Computed values

Calculations on K2O6TeZr (Fm-3m) with r2SCAN meta-GGA yield an electron effective mass of 0.42 m₀.